Simulation summary

According to DFT (PBEsol), V12Cu3Ni [I4/mmm] (remark: without LO-TO splitting) has a highest-frequency Γ mode without LO–TO splitting of 342 cm⁻¹. According to DFT (PBEsol), tetragonal AlTaK2O6 [P4/mmm] (P4/mmm ordering, 33% unlike pairs) (remark: doubtful) has a density of electronic states g(E) within roughly 0.4 eV on either side of the Fermi level of 0.626 states/eV per atom. At the rev-vdW-DF2 level, Pd2Si5GeP4 [P1] (-3% uniaxial strain along [010]) (remark: doubtful: the gap is so narrow that the bands may be crossed or inverted) shows a computed lowest direct bandgap of 0.911 eV. At the r2SCAN meta-GGA level, monoclinic AlGaZn2 [C2/m] ((001) plane strained biaxially by +1.2%) shows a longest Al–neighbour distance in the first coordination sphere of 2.848 angstrom and a strain perpendicular to the (001) plane of -1.739 %.